* Sb1 Tl1 (Fm-3m), wavelength: 633, thickness: 10: DFT-r2SCAN CIELAB chroma C*ab 1, α_sol (flat surface) 12 %, daylight transmittance at a film thickness of 10 nm 21 %, width of the photon-energy range with indefinite permittivity 0.00 eV, reflectivity difference ΔR between polarisations at λ = 633 nm 0 points
* SrIn (Pm-3m), wavelength: 532, thickness: 10: DFT-PBEsol CIELAB chroma C*ab 3, α_sol (flat surface) 34 %, daylight transmittance at a film thickness of 10 nm 28 %, width of the photon-energy range with indefinite permittivity 0.00 eV, reflectivity difference ΔR between polarisations at λ = 532 nm 0 points
* P3 Te2 Zr4 (R-3m), wavelength: 633, thickness: 10: r2SCAN+rVV10 CIELAB chroma C*ab 2, α_sol (flat surface) 48 %, daylight transmittance at a film thickness of 10 nm 35 %, width of the photon-energy range with indefinite permittivity 0.30 eV, reflectivity difference ΔR between polarisations at λ = 633 nm 5 points
* Y3Al (Pm-3m), wavelength: 633, thickness: 10: DFT-PBEsol CIELAB chroma C*ab 14, α_sol (flat surface) 39 %, daylight transmittance at a film thickness of 10 nm 30 %, width of the photon-energy range with indefinite permittivity 0.00 eV, reflectivity difference ΔR between polarisations at λ = 633 nm 0 points, volume-normalized absorption cross-section of a small spherical particle in water, averaged over λ = 400–700 nm 21.1 μm² per μm³